formula, system, functional, remark, result
C-type yttrium oxide, "point defect Cu_Y, charge -1, spin 1/2, on the Y site with 6 O at a mean 2.28 Å, about C1 symmetry, nucleus: Cu with 4 O at 1.96 to 2.13 Å, part of the defect and with the most spin", HSE06 hybrid DFT, "transition-metal guests' couplings missed their lab check; much of the isotropic part may be the PAW potential's error; the orbital term is left out, and may be large", copper-63 isotropic hyperfine parameter -317 MHz
bimolecular oxidative-addition reaction between RuCl4(g) and H2O(g) producing RuH(OH)Cl4(g), -, ωB97M-V//ωB97X-D3(BJ), this method missed its lab check on activation energies; the saddle lies below the product; a ground state's spin is unsure; spin-contaminated, "enthalpy of activation at 298 K (triplet pathway, from separated reactants) 274.4 kJ/mol"